We ran rev-vdW-DF2 on H₂_ads → 2 H_ads on Rh(211) (preadsorbed Cp, 2.2 nm⁻²) (lateral cell area: 1.78 nm²) (remark: the layer rearranges into a higher form than its reference, and a lower one may exist) and found that its H-H distance in the transition state (breaking bond) is 1.20 Å, its magnitude of the transition state's imaginary frequency (rigid slab) is 672 cm-1, its net Bader charge on the adsorbate in the transition state is -0.09 e and its zero-point correction to the forward barrier is -0.08 eV.
We ran rev-vdW-DF2 on H₂* dissociation to 2 H* on Ir(111) + 2.5 Me-amd/nm² (1.61 nm² cell, Me-amd: N,N'-dimethylacetamidinate) (remark: the saddle is mainly another motion than the bond's breaking) and found that its H-H distance in the transition state (breaking bond) is 0.78 Å, its magnitude of the transition state's imaginary frequency (rigid slab) is 413 cm-1, its net Bader charge on the adsorbate in the transition state is 0.00 e and its zero-point correction to the forward barrier is -0.01 eV.
We ran rev-vdW-DF2 on the reaction H₂* → 2 H* on Al-terminated RuAl(100) precovered with 5.6 Cl per nm² (lateral cell area: 1.07 nm²) (remark: the search may have missed a lower arrangement of the layer) and found that its H-H distance in the transition state (breaking bond) is 1.11 Å, its magnitude of the transition state's imaginary frequency (rigid slab) is 1290 cm-1, its net Bader charge on the adsorbate in the transition state is -0.55 e and its zero-point correction to the forward barrier is -0.07 eV.